First-principles data

At the PBEsol level, the Ti4FeZn(101) surface in P4/mmm (t_film = 11.3 Å) shows a density of states within about 0.2 eV of the Fermi level of 0.904 states/eV per atom.
According to HISS, the Mn3Ga2Al2(100) surface in C2/m (t_film = 12.1 Å) has a density of states within about 0.2 eV of the Fermi level of 0.344 states/eV per atom, a spin polarisation near the Fermi level of -35.46 % and a largest spin moment on one atom of 4.209 μB.
According to WC, the Mg3Y3CuGe2(10-10) surface in P-62m (t_film = 6.2 Å) (remark: doubtful) has a density of states within about 0.2 eV of the Fermi level of 0.593 states/eV per atom.
According to r²SCAN, the (100) surface of PtGaSi in P4/nmm (10.2 Å film) (remark: doubtful) has a density of states within about 0.2 eV of the Fermi level of 0.393 states/eV per atom.
According to TM, a (100) film of Ba3Sr2Pt (about 9 Å thick (on the ordered crystal's own axes)) has a density of states within about 0.2 eV of the Fermi level of 1.011 states/eV per atom.
According to r²SCAN, Zr2IrZn in P2_1/m has a density of states within about 0.2 eV of the Fermi level of 0.468 states/eV per atom.
At the r²SCAN level, the Ti6CoCu5(010) surface in Cmm2 (t_film = 6.5 Å) shows a density of states within about 0.2 eV of the Fermi level of 0.782 states/eV per atom.
According to MS-B86bl, the RhGa4(101) surface in P-42_1c (t_film = 7.9 Å) (remark: doubtful) has a density of states within about 0.2 eV of the Fermi level of 0.244 states/eV per atom.
According to HSE06, the Mg5HfAu6(100) surface in C2/m (t_film = 20.9 Å) has a density of states within about 0.2 eV of the Fermi level of 0.322 states/eV per atom.
At the HSE06 level, Ti3Pd7 in C2/m shows a density of states within about 0.2 eV of the Fermi level of 0.454 states/eV per atom.
According to BEEF-vdW, a (100) film of BaAu4As2 (~12 Å thick, indexed on the ordered crystal's axes, outermost Au replaced by Hg) (remark: doubtful) has a density of states within about 0.2 eV of the Fermi level of 0.456 states/eV per atom.
According to HSE06, PtPd2Ge4 in R-3m has a density of states within about 0.2 eV of the Fermi level of 0.298 states/eV per atom.
At the r²SCAN level, the Hf3Ti2TaN6(010) surface in C2/m (t_film = 14.0 Å) shows a density of states within about 0.2 eV of the Fermi level of 0.416 states/eV per atom.
At the PBEsol+SOC level, the CoCuSn4(101) surface in P4/mmm (t_film = 3.6 Å) shows a density of states within about 0.2 eV of the Fermi level of 0.878 states/eV per atom, a largest spin moment on one atom of 0.898 μB and a largest orbital moment on one atom, in size of 0.116 μB.
According to r²SCAN+rVV10, the Ni5Zn2As(100) surface in I4/mmm (t_film = 9.0 Å) has a density of states within about 0.2 eV of the Fermi level of 0.805 states/eV per atom.
According to PBEsol, the ordered Zr0.75Ti0.25As(11-20) surface in P3m1 (t_film = 3.7 Å) has a density of states within about 0.2 eV of the Fermi level of 0.547 states/eV per atom.
According to PBEsol, the ZrNi2Si2(100) surface in I4/mmm (t_film = 5.6 Å) has a density of states within about 0.2 eV of the Fermi level of 0.815 states/eV per atom.
At the SOGGA level, the Ru2PtNi(11-20) surface in R3m (t_film = 5.3 Å) shows a density of states within about 0.2 eV of the Fermi level of 1.498 states/eV per atom.
According to r²SCAN, trimanganese silicide in Pmmn has a density of states within about 0.2 eV of the Fermi level of 0.586 states/eV per atom, a spin polarisation near the Fermi level of -11.49 % and a largest spin moment on one atom of 2.496 μB. When Mn3Si (DO3, Fm-3m) is measured, the ordered moment is 1.72 μB (for Mn, B site).
According to HSE03, ZrIrCu in Cmcm has a density of states within about 0.2 eV of the Fermi level of 0.496 states/eV per atom.
At the HISS level, a (10-10) film of Mo2GaC (about 8 Å thick) shows a density of states within about 0.2 eV of the Fermi level of 0.502 states/eV per atom.
According to LDA, Pt4Ag in C2/m has a density of states within about 0.2 eV of the Fermi level of 1.438 states/eV per atom.
According to WC, the SrAgCu2Sb2(10-10) surface in P-3m1 (t_film = 7.6 Å) has a density of states within about 0.2 eV of the Fermi level of 0.456 states/eV per atom.
According to PBEsol, the Sc4IrCu2Al(10-10) surface in R-3m (t_film = 5.3 Å) has a density of states within about 0.2 eV of the Fermi level of 0.885 states/eV per atom.
At the r²SCAN+SOC level, the (11-20) surface of Zr2TaC2N in P3m1 (9.7 Å film) shows a density of states within about 0.2 eV of the Fermi level of 0.342 states/eV per atom.
At the HSE06 level, the SrCa2Au(110) surface in P4mm (t_film = 10.6 Å) shows a density of states within about 0.2 eV of the Fermi level of 0.778 states/eV per atom.
According to HSE06, the Rh7Co2(0001) surface in P-31m (t_film = 12.8 Å) (remark: not the ground state) has a density of states within about 0.2 eV of the Fermi level of 0.535 states/eV per atom, a spin polarisation near the Fermi level of -15.15 % and a largest spin moment on one atom of 2.493 μB.
At the r²SCAN level, the Ta6W5Ru(001) surface in Immm (t_film = 6.8 Å) shows a density of states within about 0.2 eV of the Fermi level of 0.997 states/eV per atom.
According to rVV10, β-uranium sesquinitride has a density of states within about 0.2 eV of the Fermi level of 0.914 states/eV per atom, a spin polarisation near the Fermi level of 96.57 % and a largest spin moment on one atom of 1.182 μB.
According to r²SCAN+rVV10, the TiTaO4(001) surface in P2/c (t_film = 7.5 Å) has a density of states within about 0.2 eV of the Fermi level of 0.296 states/eV per atom, a spin polarisation near the Fermi level of 98.91 % and a largest spin moment on one atom of 0.844 μB.
According to HSE06, NbW2AlN4 in P3m1 has a density of states within about 0.2 eV of the Fermi level of 0.253 states/eV per atom.
At the r²SCAN level, SrPd2InSi in P4/nmm shows a density of states within about 0.2 eV of the Fermi level of 0.547 states/eV per atom.